[OFR2] CuAl2-type FeGe2, point defect Sb_{Ge}, 1 of 16 replaced: mean density of states in a window of roughly ±0.4 eV centred on EF = 0.474 states/eV per atom, electron spin polarization in an energy window around EF = -5.52 %, total magnetic moment per cell = 11.5 μB, largest on-site spin moment = 1.609 μB
[PBEsol] tetragonal FePtPdNi5 in P4/mmm, neutral point defect V_{Pt}, 32-site supercell: mean density of states in a window of roughly ±0.4 eV centred on EF = 1.153 states/eV per atom, electron spin polarization in an energy window around EF = -47.67 %, total magnetic moment per cell = 26.39 μB, largest on-site spin moment = 2.922 μB
[LDA] tetragonal CaSn2Sb in P4/mmm, neutral point defect Sb_{Sn}, 32-site supercell: mean density of states in a window of roughly ±0.4 eV centred on EF = 0.504 states/eV per atom
[PBEsol] orthorhombic La2Pd4Sn3Ge in C222: mean density of states in a window of roughly ±0.4 eV centred on EF = 0.572 states/eV per atom
[v2-sregTM] L12 ZrRh3, point defect Hf_{Zr}, 1 of 8 replaced: mean density of states in a window of roughly ±0.4 eV centred on EF = 0.880 states/eV per atom
[HSE06] A15 Nb3Pt in Pm-3n, Hf substituting for Pt, 1 in 8: mean density of states in a window of roughly ±0.4 eV centred on EF = 0.741 states/eV per atom
[r²SCAN-L] orthorhombic BaLaNiO4 in Cmcm: mean density of states in a window of roughly ±0.4 eV centred on EF = 0.167 states/eV per atom
[HSE06] tetragonal Y4AgIn in P4/mmm, point defect Pt_{Ag}, 1 of 4 replaced: mean density of states in a window of roughly ±0.4 eV centred on EF = 0.946 states/eV per atom
[r²SCAN-L] CsCl-type NiAl, vanadium dopant on a Ni site, 1 of 16 replaced: mean density of states in a window of roughly ±0.4 eV centred on EF = 0.555 states/eV per atom
[PBEsol] TaWRu6 in P4/mmm: mean density of states in a window of roughly ±0.4 eV centred on EF = 1.007 states/eV per atom
[optB86b-vdW] PdNiSb in F-43m: mean density of states in a window of roughly ±0.4 eV centred on EF = 0.669 states/eV per atom
[PBEsol] tetragonal Y4Au3Zn in P4/mmm, point defect Mg_{Zn}, 1 of 4 replaced: mean density of states in a window of roughly ±0.4 eV centred on EF = 0.743 states/eV per atom
[r²SCAN+SOC] tetragonal LaGa3Al in I4mm, neutral point defect La_{Al}, 25-site supercell: mean density of states in a window of roughly ±0.4 eV centred on EF = 0.407 states/eV per atom
[PBEsol] trigonal Ca2Ni3CuSi2 in P3m1, neutral point defect Si_{Cu}, 32-site supercell: mean density of states in a window of roughly ±0.4 eV centred on EF = 0.494 states/eV per atom
[r2SCAN] tetragonal Ag9ZnAl2 in P4/mmm, point defect Cu_{Ag} (site 3 of 4), 1 of 18 replaced: mean density of states in a window of roughly ±0.4 eV centred on EF = 0.277 states/eV per atom
[OFR2] orthorhombic NbWS3Te in Pmm2, point defect Fe_{W} (6-fold site), 12.5% Fe doping: mean density of states in a window of roughly ±0.4 eV centred on EF = 0.337 states/eV per atom
[SCAN+rVV10] tetragonal Ni4GeSi in P4mm, point defect Pt_{Ni} (12-fold site), 1 of 16 replaced: mean density of states in a window of roughly ±0.4 eV centred on EF = 0.299 states/eV per atom
[r2SCAN] tetragonal Pd5Au2Cu in I4/mmm: mean density of states in a window of roughly ±0.4 eV centred on EF = 0.959 states/eV per atom
[PBEsol] orthorhombic TiMo2Ge6 in C222, point defect Si_{Ge} (next to 5 Ge, 2 Mo and 3 Ti), 1 of 24 replaced: mean density of states in a window of roughly ±0.4 eV centred on EF = 0.400 states/eV per atom
[PBEsol] cubic YPo in Fm-3m: mean density of states in a window of roughly ±0.4 eV centred on EF = 0.628 states/eV per atom
[HISS] triclinic Ta3NbC in P-1: mean density of states in a window of roughly ±0.4 eV centred on EF = 0.550 states/eV per atom
[HSE06] tetragonal NbSi4C5 in I-4m2, point defect B_{C} (site 2 of 3), 1 of 25 replaced: mean density of states in a window of roughly ±0.4 eV centred on EF = 0.200 states/eV per atom
[BEEF-vdW] orthorhombic TiCuAl6 in Cmmm: mean density of states in a window of roughly ±0.4 eV centred on EF = 0.359 states/eV per atom
[v2-sregTM] Fe3PtAl4 in P4/mmm: mean density of states in a window of roughly ±0.4 eV centred on EF = 0.745 states/eV per atom, electron spin polarization in an energy window around EF = -39.30 %, largest on-site spin moment = 0.548 μB